Computed values

r2SCAN+rVV10 run on AcInTe2 in R-3m finished: energy spacing of the two uppermost valence bands = 1.45 eV
DFT (r2SCAN) run on orthorhombic BaCu2Se2 finished: energy spacing of the two uppermost valence bands = 0.15 eV
r2SCAN+rVV10 run on BaCa3Se4 (barium calcium selenide) in P63/mmc, no. 194 finished: energy spacing of the two uppermost valence bands = 0.11 eV
DFT (r2SCAN) run on Pr2O2BrCl in P4mm finished: energy spacing of the two uppermost valence bands = 0.00 eV
r2SCAN+rVV10 run on AgHgSbSe2 in P21/m, no. 11 finished: energy spacing of the two uppermost valence bands = 0.96 eV
DFT (r2SCAN) run on Rb2PdO2 (rubidium palladium oxide) in Immm, no. 71 finished: energy spacing of the two uppermost valence bands = 0.77 eV
DFT (r2SCAN) run on PbCuAsS3 in Pmn21, no. 31 finished: energy spacing of the two uppermost valence bands = 0.15 eV
r2SCAN+rVV10 run on RbBa4Sb3O in I4/mcm, no. 140 finished: energy spacing of the two uppermost valence bands = 0.00 eV